Computed values

barium chromate [I41/a, no. 88] / DFT (r2SCAN) / density: 4.48 g/cm^3 / decomposition energy ΔEd (compound minus competing phases): 27 meV per atom / E_coh per atom: 5.37 eV per atom [experiment: BaCrO4 (Pnma): density = 4.598 g/cm³]
Mg4Co2Rh5As3P3 [P4/mmm, no. 123] / DFT (r2SCAN) / average volume per atom: 14.4 A^3/atom
NdTaO4 [I41/a] / DFT (r2SCAN) (remark: 4f moments left out) / net magnetic moment μ: 0.00 μB per atom
Sr4Zn2Ta2O11 [Cm, no. 8] / DFT (r2SCAN) / heat of formation: -2.87 eV per atom
Hg2TeS [I-42d] / r²SCAN+rVV10 / average volume per atom: 29.9 A^3/atom
ruthenium monoboride [P63/mmc, no. 194] / DFT (r2SCAN) / rigidity modulus: 128 GPa / modulus of elasticity: 339 GPa
silicon dioxide [I-42d, no. 122] / DFT (r2SCAN) / density: 2.23 g/cm^3 / E_coh per atom: 6.47 eV per atom [experiment: SiO2 (amorphous, fused quartz): density = 2200 kg/m³ (298 K); SiO2 (phase not stated): cohesive energy = 1864.9 kJ/mol (standard enthalpy of atomization)]
tantala [Cmmm, no. 65] / r²SCAN+rVV10 / density: 6.30 g/cm^3 / decomposition energy ΔEd (compound minus competing phases): 156 meV per atom / E_coh per atom: 7.39 eV per atom [experiment: Ta2O5 (orthorhombic): density = 8 g/cm³; Ta2O5 (phase not stated): cohesive energy = 7.16 eV per atom (atomization enthalpy at 298 K, from measured heats, thermochemical cycle)]
Ac3CuSiSe7 [P63] / r²SCAN+rVV10, without spin-orbit coupling, over all directions / electron effective mass m*: 0.75 m_0
LaAlN2 [P3121, no. 152] / r²SCAN+rVV10 / net magnetic moment μ: 0.00 μB per atom
Fe2Ga [P4/mmm, no. 123] / DFT (r2SCAN) / heat of formation: -0.10 eV per atom
Li3Mg2TaO6 [Fddd] / DFT (r2SCAN) / calculated band gap Eg: 4.93 eV